Calculated properties

* MnCo₂Al in Fm3̄m, Ir at the Co position, 1-in-16 replacement: PBEsol lattice constant a 5.652 Å, mean dopant-site bond length (CN = 8) 2.508 Å, ΔV_atom/V_atom 1.480 %